| Crystal | System | Theory | Remark | Quadrupole coupling C_Q of ¹⁷O [MHz] | Field-gradient asymmetry η |
|---|---|---|---|---|---|
| a-InGaZnO₄ | O atom (bonded to 3 Ga; 2.48 Å from the defect) at an O vacancy holding one H (charge -1; as H on metal; the missing O was bonded to 1 In, 2 Ga and 1 Zn; nearest metals Ga at 1.5 Å, Zn at 1.7 Å, In at 2.4 Å, Ga at 2.5 Å and Ga at 2.9 Å) | r²SCAN | such values missed their lab check; a learned potential made the glass; it may ionize in a larger cell; metals trap two of the electrons, and in HSE06 such forms are almost never as stable as charge +1 | 5.16 | 0.13 |
| amorphous In-Ga-O with In:Ga = 1:2 | O atom (bonded to 1 In and 2 Ga at 1.80 to 2.14 Å), quenched, defect-free, sample ID 8 | r²SCAN | such values missed their lab check; a learned potential made the glass | 4.75 | 0.74 |